Compound & Case & Functional & Remark & Result \\
\hline
methylated a-SiO2 slab modeling SiOCH, bearing 2.8 Si-CH3 groups and 1.4 OH groups per nm² & reaction OH* + ethanedithiol → C2H5S2* + H2O (ethanedithiol = 1,2-ethanedithiol), 1.45 nm² cell, gas at 10 Pa & transition-state theory on ωB97M-V//r2SCAN+rVV10 & r2SCAN+rVV10 missed its lab check on sticking probabilities; a lower path may exist; one patch of a glass that a learned potential made; the slab may have a lower form; with estimated vibrations & Arrhenius activation energy of the reaction from the adsorbed state at 250 °C 1.84 eV; log10(k/s⁻¹) from the adsorbed state at 250 °C -5.9; log10(k_−1/s⁻¹) for the reverse step at 250 °C 2.5; log10 of the probability of reaction per gas-surface collision at 250 °C -15.5 \\
clean (110) surface of tungsten & reaction Hf(MeCp)2Me2 → C14H19Hf* + H* (by C-H scission; Hf(MeCp)2Me2 = dimethylbis(methylcyclopentadienyl)hafnium) at a full inhibitor layer of aniline (bound by aniline → C6H6N* + ½ H2; 2.0 per nm²), less one molecule per cell,, 1.48 nm² cell, gas at 10 Pa & transition-state theory on optB88-vdW//r2SCAN+rVV10 & not checked against measurements; an unconfirmed saddle; with estimated vibrations & Arrhenius activation energy of the reaction from the adsorbed state at 250 °C 0.26 eV; log10(k/s⁻¹) from the adsorbed state at 250 °C 10.6; log10(k_−1/s⁻¹) for the reverse step at 250 °C 1.4; log10 of the probability of reaction per gas-surface collision at 250 °C -0.2 \\
amorphous Si3N4 with 4.3 NH2 and 4.3 NH per 100 Å² of surface & reaction NH2* + Hthd → thd* + NH3 (Hthd = 2,2,6,6-tetramethyl-3,5-heptanedione (enol)), 2.33 nm² cell, gas at 10 Pa & transition-state theory on ωB97M-V//r2SCAN+rVV10 & r2SCAN+rVV10 missed its lab check on sticking probabilities; a higher saddle may lie on the way; an upper limit; its edge-sharing tetrahedra may be unusually reactive; one patch of a glass that a learned potential made; the slab has a lower form & Arrhenius activation energy of the reaction from the adsorbed state at 250 °C 1.13 eV; log10(k/s⁻¹) from the adsorbed state at 250 °C 0.8; log10 of the probability of reaction per gas-surface collision at 250 °C -8.9 \\
clean (0001) surface of ruthenium & reaction [C4H7O]* + Hf(NMe2)4 → NMe2* + [C4H7O]Hf(NMe2)3* (Hf(NMe2)4 = tetrakis(dimethylamido)hafnium) at a full inhibitor layer of butanal (bound by butanal → C4H7O* + ½ H2; 3.8 per nm²), less one molecule per cell,, 1.57 nm² cell, gas at 10 Pa & transition-state theory on r2SCAN+rVV10 & not checked against measurements; from a constrained structure, not a true saddle; with estimated vibrations & Arrhenius activation energy of the reaction from the adsorbed state at 250 °C 0.68 eV; log10 of the first-order pre-exponential factor for reaction of the adsorbed species in s⁻¹ at 250 °C 13.1; log10(k/s⁻¹) from the adsorbed state at 250 °C 6.6; log10(k_−1/s⁻¹) for the reverse step at 250 °C 0.8; log10 of the forward rate per site in s⁻¹ at 250 °C, ignoring the reverse reaction -0.9 \\
clean (111) surface of copper & reaction Hf(NMe2)4 → C8H23HfN4* + H* (by C-H scission; Hf(NMe2)4 = tetrakis(dimethylamido)hafnium) at a full inhibitor layer of trichloro(propyl)silane (bound by Si(nPr)Cl3 → SiC3H7Cl2* + Cl*; 2.0 per nm²), 1.48 nm² cell, gas at 10 Pa & transition-state theory on r2SCAN+rVV10 & not checked against measurements; an unconfirmed saddle; the inhibitors move aside, over an unknown barrier; with estimated vibrations & Arrhenius activation energy of the reaction from the adsorbed state at 250 °C 0.45 eV; log10 of the first-order pre-exponential factor for reaction of the adsorbed species in s⁻¹ at 250 °C 9.9; log10(k/s⁻¹) from the adsorbed state at 250 °C 5.5; log10(k_−1/s⁻¹) for the reverse step at 250 °C 8.3; log10 of the probability of reaction per gas-surface collision at 250 °C -7.5 \\
bare TiN(100) & reaction Ru(EtCp)2 → C14H17Ru* + H* (by C-H scission, on the surface's metal atoms; Ru(EtCp)2 = bis(ethylcyclopentadienyl)ruthenium) at a full inhibitor layer of benzotriazole (bound by benzotriazole → C6H4N3* + ½ H2; 5.0 per nm²), less one molecule per cell,, 1.78 nm² cell, gas at 10 Pa & transition-state theory on optB88-vdW//r2SCAN+rVV10 & not checked against measurements; from a constrained structure, not a true saddle; with estimated vibrations & Arrhenius activation energy of the reaction from the adsorbed state at 250 °C 3.49 eV; log10(k/s⁻¹) from the adsorbed state at 250 °C -20.1; log10 of the probability of reaction per gas-surface collision at 250 °C -31.5 \\